Calculated properties

We ran HSE06 on Ga-site Pd in GaN (gallium nitride) (charge -1, spin 1, about Cs symmetry, nucleus: Ga with 4 N at 1.91 to 1.97 Å, 3.2 Å from the atom with the most spin, mean of 2 alike) and found that its nuclear quadrupole coupling constant (NQCC) of gallium-69 is -12.3 MHz, its EFG asymmetry parameter η is 0.48, its net spin within the atom's Voronoi cell is 0.002 electrons, its PAW-sphere s spin population of the atom is -0.002 electrons, its integrated p spin density inside the atomic PAW sphere is -0.001 electrons and its Nd↑ − Nd↓ in the atom's PAW sphere is 0.003 electrons.
When Ga-site Zn next to Ga-site Zn in beta-gallium oxide (charge -1, spin 1/2, on the Ga site with 4 O at a mean 1.84 Å and the Ga site with 4 O at a mean 1.84 Å, about Cs symmetry, nucleus: Ga with 4 O at 1.83 to 1.86 Å, 3.28 Å from the atom with the most spin, mean of 2 alike) is calculated with HSE06, the nuclear quadrupole coupling constant (NQCC) of gallium-69 is 14.8 MHz, the EFG asymmetry parameter η is 0.73, the net spin within the atom's Voronoi cell is -0.002 electrons, the PAW-sphere s spin population of the atom is -0.001 electrons and the integrated p spin density inside the atomic PAW sphere is -0.001 electrons.